| Crystal | Symmetry | System | Theory | Result |
|---|---|---|---|---|
| K3Cu3Nb2Se8 | C2/c | - | r2SCAN+rVV10 | density 4.36 g/cc; formation energy with respect to competing phases -2 meV/atom; cohesive energy 4.11 eV per atom |
| CaLaCuO4 | I4mm | - | r2SCAN | density 5.82 g/cc; cohesive energy 5.54 eV per atom |
| NaHf3Pd4Pt | P4/nmm | - | r2SCAN+rVV10 | formation energy per atom -0.7 eV per atom |
| Ca6InSbO2 | Fm-3m | (211)-oriented surface | r2SCAN | surface energy 0.9 J/m² |